Q: What does MACE-MPA-0 (machine-learned potential) give for a neutral Nb monovacancy (site 3 of 3) in Nb₃WV₂C₆ [Pm, no. 6] (relative to the pure elements, supercell of 24 atoms)?
A: The E_form is 4.09 eV.

Q: What does r2SCAN+D3(BJ) give for Ag₂HfCl₆ [P3̄1m, no. 162]?
A: The formation energy per atom is -1.48 eV per atom.

Task: estimate the hybrid DFT (HSE06) result for the KLi₂SbSe₄(100) surface [I4̄2m, no. 121] (10.5 Å slab).
Answer: computed direct gap Eg,dir 2.561 eV

Q: What does hybrid DFT (HSE06) give for ordered In₀.₂₅Al₀.₇₅As [P1, no. 1]?
A: The hole conductivity effective mass (directional harmonic mean) is 0.241 mₑ.

Task: estimate the hybrid DFT (HSE06) result for AlP [P4₂/mnm, no. 136].
Answer: atomic volume 21.4 Å³/atom

Q: What does hybrid DFT (HSE06) give for the CsIBr₂(112̄0) surface [R3̄m, no. 166] (12.8 Å slab)?
A: The computed direct gap Eg,dir is 3.155 eV.

Q: What does DFT-PBEsol give for the LaAgOSe(100) surface [P4/nmm, no. 129] (8.2 Å slab)?
A: The computed direct gap Eg,dir is 0.981 eV.

Q: What does SCAN+rVV10 give for the TiNbAl(101̄0) surface [P6₃/mmc, no. 194] (7.9 Å slab)?
A: The computed energy gap is 0.00 eV.

Q: What does DFT (r2SCAN) give for the (100) surface of LaInO [P4/nmm] (8.1 Å film)?
A: The workfunction is 2.82 eV.

Q: What does DFT-PBEsol give for ilmenite-type MgGeO₃?
A: The median of the energy distribution of optical transitions is 10.47 eV.

Q: What does DFT-PBEsol give for VSnS₃Se [Ima2, no. 46]?
A: The formation energy per atom is -0.57 eV per atom.

Task: estimate the PET-OMat-S (machine-learned potential) result for neutral B at an interstitial site in Ca₃AuAl₃Ge₂ [P31m, no. 157] (relative to the pure elements, supercell of 27 atoms).
Answer: E_form 1.86 eV

Task: estimate the r2SCAN+D3(BJ) result for Ta substituting for W (next to 6 Se) in W3MoS2Se6 [Cm] (1 in 6).
Answer: lattice constant a 6.564 Å, b-axis length 25.71 Å, lattice parameter c 3.285 Å, average bond length at the dopant site (6 nearest neighbors) 2.547 Å and per-atom volume change ΔV/V0 0.515 %

Q: What does DFT-PBEsol give for the Cs₂InBiI₆(101̄0) surface [R3̄, no. 148] (7.7 Å slab)?
A: The surface energy σ is 0.13 J/m2.

Q: What does BEEF-vdW give for Al substituting for Ge (4-fold site) in Ca2Cu4PtGe3 [C222] (1 in 9)?
A: The substitutional energy is -0.57 eV.

Task: estimate the hybrid DFT (HSE06) result for a (010) film of SrLa5Ag6 (about 8 Å thick ({110} on the underlying cubic axes), with Mg for the outermost Ag) (remark: doubtful).
Answer: mean density of states in a window of roughly ±0.2 eV centred on EF 0.972 states/eV per atom